crystal	symmetry	method	result
CoZn	P4/mmm	r²SCAN	interband ε2 (0.5 eV) 43; interband ε2 (0.75 eV) 47; interband ε2 (1 eV) 57; interband ε2 (1.25 eV) 48; interband ε2 (1.5 eV) 31; interband ε2 (2 eV) 16
Y5Rh2Te	I4/mcm	r²SCAN	interband ε2 (0.5 eV) 51; interband ε2 (0.75 eV) 47; interband ε2 (1 eV) 34; interband ε2 (1.25 eV) 23; interband ε2 (1.5 eV) 22; interband ε2 (2 eV) 15
BiMgCa	I4/mmm, no. 139	r²SCAN+rVV10	interband ε2 (0.5 eV) 0.24; interband ε2 (0.75 eV) 0.73; interband ε2 (1 eV) 7.1; interband ε2 (1.25 eV) 12; interband ε2 (1.5 eV) 11; interband ε2 (2 eV) 15
Cu3Au-type PbPt3	-	r²SCAN	interband ε2 (3 eV) 23; interband ε2 (5 eV) 8.5
GaIn4Mg15	P4/mmm, no. 123	r²SCAN	interband ε2 (3 eV) 6.5; interband ε2 (5 eV) 1.1
Zn2Nb4C	Fd-3m, no. 227	r²SCAN	interband ε2 (3 eV) 18; interband ε2 (5 eV) 9.5
InHg2Eu	Fm-3m, no. 225	r²SCAN	interband ε2 (3 eV) 10; interband ε2 (5 eV) 3.3
Pt5AlSn	P4/mmm	r²SCAN	interband ε2 (3 eV) 13; interband ε2 (5 eV) 6.5
AlRuNiSc	Pmmm, no. 47	r²SCAN	interband ε2 (3 eV) 12; interband ε2 (5 eV) 13
Y3Ru4Ga4	I-43m	r²SCAN	interband ε2 (3 eV) 17; interband ε2 (5 eV) 6.9
Sr2Si	P63/mmc, no. 194	r²SCAN	interband ε2 (0.5 eV) 2.4; interband ε2 (0.75 eV) 2.6; interband ε2 (1 eV) 7.2; interband ε2 (1.25 eV) 11; interband ε2 (1.5 eV) 13; interband ε2 (2 eV) 18
Au2NiSc	I-4m2, no. 119	r²SCAN	interband ε2 (3 eV) 17; interband ε2 (5 eV) 6.7
Cu6ZnGa2	C2/m	r²SCAN	interband ε2 (0.5 eV) 50; interband ε2 (0.75 eV) 17; interband ε2 (1 eV) 8.0; interband ε2 (1.25 eV) 5.5; interband ε2 (1.5 eV) 6.8; interband ε2 (2 eV) 10
Bi5Pd6Ca3	Immm, no. 71	r²SCAN	interband ε2 (3 eV) 11; interband ε2 (5 eV) 6.7
Rh4NiY2B4	Fmmm, no. 69	r²SCAN	interband ε2 (0.5 eV) 57; interband ε2 (0.75 eV) 27; interband ε2 (1 eV) 17; interband ε2 (1.25 eV) 23; interband ε2 (1.5 eV) 30; interband ε2 (2 eV) 20
AgNiTe4	P2/m	r²SCAN+rVV10	interband ε2 (0.5 eV) 94; interband ε2 (0.75 eV) 74; interband ε2 (1 eV) 45; interband ε2 (1.25 eV) 35; interband ε2 (1.5 eV) 35; interband ε2 (2 eV) 19
FeCr2IrO8	Cmmm	r²SCAN+U	interband ε2 (3 eV) 3.9; interband ε2 (5 eV) 5.7
RhInSn	I4/mmm	r²SCAN	interband ε2 (3 eV) 13; interband ε2 (5 eV) 9.6
Fe5Pd	Cmmm	r²SCAN	interband ε2 (3 eV) 14; interband ε2 (5 eV) 5.8
Ni2MgSc6	Immm, no. 71	r²SCAN	interband ε2 (0.5 eV) 55; interband ε2 (0.75 eV) 52; interband ε2 (1 eV) 42; interband ε2 (1.25 eV) 31; interband ε2 (1.5 eV) 25; interband ε2 (2 eV) 16
Sn2Zn3Ir2	P63/mmc, no. 194	r²SCAN	interband ε2 (0.5 eV) 89; interband ε2 (0.75 eV) 42; interband ε2 (1 eV) 29; interband ε2 (1.25 eV) 15; interband ε2 (1.5 eV) 10; interband ε2 (2 eV) 9.2
InRuCoHf	F-43m, no. 216	r²SCAN	interband ε2 (3 eV) 16; interband ε2 (5 eV) 11
K3In2Bi2	Immm	r²SCAN+rVV10	interband ε2 (0.5 eV) 0.55; interband ε2 (0.75 eV) 2.0; interband ε2 (1 eV) 4.6; interband ε2 (1.25 eV) 7.2; interband ε2 (1.5 eV) 8.3; interband ε2 (2 eV) 8.9
In9Ni2Sr	P6/mmm, no. 191	r²SCAN	interband ε2 (3 eV) 14; interband ε2 (5 eV) 4.0